{"formula": "Ni7Ge2Si2", "sg": "No. 156", "xc": "PBEsol", "theoretical band gap [eV]": 0.00}
{"formula": "ZrTaC2", "sg": "No. 166", "case": "uniaxially strained by +2.4% along [0001], zero transverse strain", "xc": "PBEsol", "theoretical band gap [eV]": 0.00}
{"formula": "Hf3Sn3N8", "sg": "No. 174", "case": "under 10 GPa pressure", "xc": "PBEsol", "theoretical band gap [eV]": 0.95}
{"formula": "Si2Bi3PO14", "sg": "No. 1", "xc": "HSE06+D3(BJ)", "theoretical band gap [eV]": 1.64}
{"formula": "V2O5", "sg": "No. 15", "case": "lattice parameters set to Nb2O5 values", "xc": "PBEsol", "theoretical band gap [eV]": 2.19, "measured": "V2O5 (Pmmn): band gap 2.17 eV (n-type, bulk oxide)"}
{"formula": "ZnTe", "sg": "F-43m", "xc": "PBE0@PBE", "theoretical band gap [eV]": 2.90, "measured": "band gap 2.26 eV (cubic, 300 K)"}
{"formula": "ScIn2AlO6", "sg": "No. 146", "case": "lattice parameters set to ScGa2AlO6 values", "xc": "WC", "theoretical band gap [eV]": 3.54}
{"formula": "Sn5SiGe6", "sg": "No. 157", "case": "(0001) in-plane biaxial strain of +1%", "xc": "HSEsol", "remark": "doubtful: the step to a band edge, which was taken from another method's bands, may not hold here", "theoretical band gap [eV]": 0.00}